Calculated properties

DFT-r2SCAN predicts that TmCu2Ge2 (#139) has a V_zz(Cu) of -0.82 ×10²¹ V/m², a quadrupole asymmetry parameter for copper of 0.00, a magnitude of the Cu quadrupole coupling constant of 4.38 MHz, a highest pure quadrupole resonance frequency of copper of 2.19 MHz, a V_zz(Ge) of 5.13 ×10²¹ V/m² and a quadrupole asymmetry parameter for germanium of 0.00.
r2SCAN+rVV10 predicts that GaTeBr (Cmc21) has a V_zz(Ga) of 1.39 ×10²¹ V/m², a quadrupole asymmetry parameter for gallium of 0.32, a magnitude of the Ga quadrupole coupling constant of 5.75 MHz, a highest pure quadrupole resonance frequency of gallium of 2.92 MHz, a V_zz(Te) of -21.9 ×10²¹ V/m² and a quadrupole asymmetry parameter for tellurium of 0.18.
r2SCAN+rVV10 predicts that Ba3LaBiS6 (R-3c) has a V_zz(Ba) of -3.55 ×10²¹ V/m², a quadrupole asymmetry parameter for barium of 0.84, a magnitude of the Ba quadrupole coupling constant of 20.3 MHz, a highest pure quadrupole resonance frequency of barium of 11.3 MHz, a V_zz(La) of -12.4 ×10²¹ V/m² and a quadrupole asymmetry parameter for lanthanum of 0.00.
DFT-r2SCAN gives Cr2FeN (#63) a V_zz(N) of 0.74 ×10²¹ V/m², a quadrupole asymmetry parameter for nitrogen of 0.80, a magnitude of the N quadrupole coupling constant of 0.365 MHz and a highest pure quadrupole resonance frequency of nitrogen of 0.347 MHz.
DFT-r2SCAN gives SrAg3Ga (#107) a V_zz(Sr) of 0.32 ×10²¹ V/m², a quadrupole asymmetry parameter for strontium of 0.00, a magnitude of the Sr quadrupole coupling constant of 2.38 MHz, a highest pure quadrupole resonance frequency of strontium of 0.397 MHz, a V_zz(Ga) of -0.94 ×10²¹ V/m² and a quadrupole asymmetry parameter for gallium of 0.00.
DFT-r2SCAN gives Sc3Rh3Ge2Si (P-62m) a V_zz(Ge) of -5.15 ×10²¹ V/m², a quadrupole asymmetry parameter for germanium of 0.00, a magnitude of the Ge quadrupole coupling constant of 24.4 MHz, a highest pure quadrupole resonance frequency of germanium of 4.07 MHz, a V_zz(Si) of -1.64 ×10²¹ V/m² and a quadrupole asymmetry parameter for silicon of 0.00.
DFT-r2SCAN predicts that V12WSi3 (#47) has a V_zz(W) of 8.64 ×10²¹ V/m² and a quadrupole asymmetry parameter for tungsten of 0.79.
DFT-r2SCAN gives Cs3LuV2O8 (#11) a V_zz(Lu) of 4.89 ×10²¹ V/m², a quadrupole asymmetry parameter for lutetium of 0.02, a magnitude of the Lu quadrupole coupling constant of 413 MHz and a highest pure quadrupole resonance frequency of lutetium of 88.5 MHz.
DFT-r2SCAN gives Ca3(PO4)2 (P21/c) a V_zz(P) of -0.80 ×10²¹ V/m² and a quadrupole asymmetry parameter for phosphorus of 0.19.
DFT-r2SCAN gives Sc2RhGa2 (#12) a V_zz(Rh) of -7.87 ×10²¹ V/m² and a quadrupole asymmetry parameter for rhodium of 0.45.
r2SCAN+rVV10 gives C10H11BrO3 (#9) a V_zz(Br) of 73.9 ×10²¹ V/m², a quadrupole asymmetry parameter for bromine of 0.02, a magnitude of the Br quadrupole coupling constant of 551 MHz and a highest pure quadrupole resonance frequency of bromine of 276 MHz.
DFT-r2SCAN gives Mn5Pd6Ga (#71) a V_zz(Ga) of -0.30 ×10²¹ V/m², a quadrupole asymmetry parameter for gallium of 0.44, a magnitude of the Ga quadrupole coupling constant of 1.25 MHz and a highest pure quadrupole resonance frequency of gallium of 0.643 MHz.